* HfNbMn2 (P4/mmm, No. 123), W_Nb center, 1/8 substitution: r2SCAN+rVV10 density of states within about 0.4 eV of the Fermi energy 0.667 states/eV per atom, spin polarization near the Fermi level -45.73 %, total spin moment per cell 3.631 Bohr magnetons, largest local magnetic moment (spin contribution) 0.521 Bohr magnetons
* IrCoGe4 (P4/mmm, No. 123): HSE03 density of states within about 0.4 eV of the Fermi energy 0.318 states/eV per atom
* Al3N2As (P3m1, No. 156): r²SCAN density of states within about 0.4 eV of the Fermi energy 0.087 states/eV per atom
* YPt2Al3 (P-3m1, No. 164), V_Pt^0 center, supercell of 54 atoms: r²SCAN (remark: doubtful) density of states within about 0.4 eV of the Fermi energy 0.360 states/eV per atom
* Pd2TeSe2S (P2_1, No. 4): MS-PBEl density of states within about 0.4 eV of the Fermi energy 0.345 states/eV per atom
* PdRh2S4 (I4_1/amd, No. 141), V_Rh^0 center, supercell of 28 atoms: PBEsol density of states within about 0.4 eV of the Fermi energy 0.593 states/eV per atom
* GdRu4Sn6 (I-42m), Sb substituting for Sn (site 1 of 2), 16.7% Sb: r²SCAN (remark: doubtful: the average over energy may be far from the value at the Fermi level itself, and can even change the other way) density of states within about 0.4 eV of the Fermi energy 0.216 states/eV per atom
* Ta2V2C3 (P-1), Nb substituting for Ta, 1 in 10: r2SCAN+SOC density of states within about 0.4 eV of the Fermi energy 0.472 states/eV per atom
* CaRhSi (P4/nmm, No. 129), Ni_Si center, 1/8 substitution: HSE06 density of states within about 0.4 eV of the Fermi energy 0.344 states/eV per atom
* WMo6 (I4/mmm), Nb substituting for Mo (site 3 of 3), 16.7% Nb: r²SCAN density of states within about 0.4 eV of the Fermi energy 0.491 states/eV per atom
* Sn4GeSiC2 (Pm, No. 6): PBEsol density of states within about 0.4 eV of the Fermi energy 0.258 states/eV per atom
* Ti2VGe2 (P4/mbm): r²SCAN density of states within about 0.4 eV of the Fermi energy 0.598 states/eV per atom
* Co4Cu (P-6m2, No. 187), Ag_Cu center, 25% Ag-doped: PBEsol density of states within about 0.4 eV of the Fermi energy 0.942 states/eV per atom, spin polarization near the Fermi level -50.64 %, total spin moment per cell 25.08 Bohr magnetons, largest local magnetic moment (spin contribution) 1.643 Bohr magnetons
* LaNi2Al3 (P6/mmm, No. 191), Ni_Al^0 center, supercell of 36 atoms: LDA density of states within about 0.4 eV of the Fermi energy 0.673 states/eV per atom
* Nb2RuPd5 (Pbam, No. 55): HISS density of states within about 0.4 eV of the Fermi energy 0.377 states/eV per atom
* SrMgRh2Ge2 (P4mm, No. 99), Ga_Ge center (site 1 of 2), 1/8 substitution: r2SCAN+SOC density of states within about 0.4 eV of the Fermi energy 0.376 states/eV per atom
* YCuMnGe2 (I-4m2, No. 119): PBEsol density of states within about 0.4 eV of the Fermi energy 0.546 states/eV per atom, spin polarization near the Fermi level -20.19 %, largest local magnetic moment (spin contribution) 2.891 Bohr magnetons
* Ni4AuGa3 (P4/mmm), neutral Au vacancy, 32-atom cell: r²SCAN density of states within about 0.4 eV of the Fermi energy 0.494 states/eV per atom
* MnFe2Pt (I4/mmm, No. 139), Al_Fe center, 1/18 substitution: r²SCAN (remark: not the ground state) density of states within about 0.4 eV of the Fermi energy 0.674 states/eV per atom, spin polarization near the Fermi level -47.43 %, total spin moment per cell 86.26 Bohr magnetons, largest local magnetic moment (spin contribution) 3.753 Bohr magnetons
* SrMg2Sn4 (P-1, No. 2), V_Mg^0 center, supercell of 28 atoms: HISS density of states within about 0.4 eV of the Fermi energy 0.294 states/eV per atom
* W2IrPt (P4/mmm, No. 123): PBEsol density of states within about 0.4 eV of the Fermi energy 0.655 states/eV per atom
* IrRh2Al8 (P1, No. 1), V_Al^0 center (site 6 of 8), supercell of 33 atoms: r2SCAN+SOC density of states within about 0.4 eV of the Fermi energy 0.314 states/eV per atom
* Ca6Pd5 (C2/m, No. 12), Cu_Pd center (site 1 of 3), 1/15 substitution: PBEsol density of states within about 0.4 eV of the Fermi energy 0.396 states/eV per atom
* La3Rh7Au2 (C2/m, No. 12), V_Rh^0 center (7-fold site), supercell of 36 atoms: HISS density of states within about 0.4 eV of the Fermi energy 0.437 states/eV per atom
* Sr3Ta2TiO9 (P-3m1, No. 164): HSEsol density of states within about 0.4 eV of the Fermi energy 0.196 states/eV per atom
* In10Sn4Bi (I4/m, No. 87), V_Sn^0 center, supercell of 30 atoms: r²SCAN (remark: doubtful) density of states within about 0.4 eV of the Fermi energy 0.370 states/eV per atom
* Ta2Mo3CrC6 (P3m1), neutral Ta vacancy (site 1 of 2), 48-atom cell: r2SCAN-L density of states within about 0.4 eV of the Fermi energy 0.408 states/eV per atom
* Zr6RuTe2 (P31m), neutral Ru-on-Zr antisite (14-fold site), 27-atom cell: r²SCAN density of states within about 0.4 eV of the Fermi energy 0.699 states/eV per atom
* PdAg2 (Pnma, No. 62), V_Ag^0 center (site 1 of 2), supercell of 36 atoms: r²SCAN density of states within about 0.4 eV of the Fermi energy 0.334 states/eV per atom
* Ti4Ir7Ge6 (Im-3m), neutral Ge-on-Ir antisite (6-fold site), 34-atom cell: r²SCAN density of states within about 0.4 eV of the Fermi energy 0.669 states/eV per atom
* WRu3Si2 (P4/mmm, No. 123), N_i^0 center, supercell of 24 atoms: SCAN (remark: doubtful) density of states within about 0.4 eV of the Fermi energy 0.363 states/eV per atom
* Ta2AlC MAX phase (P6_3/mmc, No. 194), Sb_Ta center, 1/16 substitution: vdW-DF-cx density of states within about 0.4 eV of the Fermi energy 0.358 states/eV per atom